orthorhombic Ta3Rh5 [#65], +1.2% biaxial strain parallel to (010) by mBEEF => electronic density of states near the Fermi level (within about 0.2 eV) 0.749 states/eV per atom
V2MoNi [P4/mmm] by HSE => electronic density of states near the Fermi level (within about 0.2 eV) 0.919 states/eV per atom, avg. Fermi velocity vF 2.818 10⁵ m/s